First-principles data

Task: estimate the r²SCAN+rVV10 result for GaTlF₆ (R3̄, #148).
Answer: calculated minimum vertical gap between the valence and conduction bands 3.72 eV

Q: What does r2SCAN give for a (001)-oriented NbTaSb surface (P4/nmm, #129)?
A: The work function Φ is 4.61 eV.

Q: What does r²SCAN+rVV10 give for Sn₇Zn₄Mg₄As₁₆ (P4̄, #81)?
A: The calculated bandgap energy is 0.00 eV.

Task: estimate the HSE06 result for CuKCO₃ (Ibca, #73).
Answer: calculated bandgap energy 4.28 eV

Q: What does r2SCAN give for Sc₆B₈NCl (R3m, #160)?
A: The formation energy per atom is -1.13 eV atom⁻¹.

Task: estimate the r2SCAN result for 2H-TaNaS₂.
Answer: crystallographic density D_x 6.15 g/cm³, energy relative to competing phases 198 meV atom⁻¹, energy of cohesion 4.91 eV atom⁻¹ and D(E_F) 0.40 per eV per atom

Task: estimate the optB86b-vdW result for CsMg4SbTe3 (P21).
Answer: V/N 34.5 A^3/atom

Task: estimate the HSE06 result for ordered Hg₀.₂₅Zn₀.₇₅Te (I4̄2m, #121).
Answer: calculated minimum vertical gap between the valence and conduction bands 1.55 eV

Q: What does r2SCAN give for a (010)-oriented WNdN₃ surface (Pca2₁, #29) (remark: 4f levels left out)?
A: The valence band maximum below the vacuum level is 5.42 eV.

Q: What does LDA give for ReGe₂ (C2/m, #12)?
A: The modulus of elasticity in shear is 107 GPa and the Young's modulus E is 269 GPa.

Task: estimate the r²SCAN, for its lowest face result for Ta₂TiSr₂Cs₂O₁₀ (Fmm2, #42).
Answer: surface energy 0.07 J/m2 and ionization potential of the surface 2.75 eV

Task: estimate the r2SCAN result for Al₃YC₃ (R3m, #160).
Answer: calculated bandgap energy 0.37 eV

Q: What does HSE06 give for WScNiLiO₆ (R3, #146)?
A: The V/N is 10.6 A^3/atom.

Task: estimate the r²SCAN+rVV10 result for a (010)-oriented Al₁₆Zn₈Li₁₆Se₃₇S₂ surface (P1, #1).
Answer: surface energy 0.65 J/m2

Task: estimate the r²SCAN+rVV10 result for AlLiCs₂AsP (Cmce, #64).
Answer: formation energy per atom -0.78 eV atom⁻¹

Q: What does BEEF-vdW, on RPBE's structures give for a (001)-oriented Al₂Mn₂Ge surface (P4/nmm, #129) (slab: large)?
A: The E_ads(H) from BEEF-vdW is -0.39 eV, the E_ads(S) from BEEF-vdW is -1.05 eV and the ΔE_H* − ΔE_S* from BEEF-vdW is 0.66 eV.